DFT results

crystal & case & theory & remark & net spin on all the Hf atoms [electrons] & net spin on all the O atoms [electrons] & net spin on all the Sr atoms [electrons] \\
\hline
ferroelectric orthorhombic HfO2 & Sr-vacancy pair (Sr_{Hf}–v_{O}), +1 charge state, spin-1/2, at the O site with 3 Hf neighbors at an average distance of 2.10 Å, near-C1 symmetry & PBEsol on HSE06 geometries & this charge is never the stable one; the electron may be partly the host's own & -0.02 & 1.01 & 0.01 \\